Simulation summary

Compound & Space group & Method & Result \\
\hline
Li$_{2}$USnCl$_{8}$ & P$\bar{1}$, #2 & r2SCAN+U & fully spin-polarised energy range at the top of the valence band 0.14 eV; spin splitting between the conduction band edges 1.01 eV \\
BiPaSi$_{2}$O$_{8}$ & I$\bar{4}$m2, #119 & r2SCAN shifted to the HSE06 gap & direct absorption onset at α = 1 μm⁻¹ 3.71 eV; calculated absorption onset energy minus bandgap 0.17 eV; direct absorption onset at α = 10 μm⁻¹ 4.06 eV; α$_{dir}$(589 nm) 0.00 per μm; η$_{max}$ of an ideal 0.5 μm thick solar cell (direct transitions only) 0.5 % \\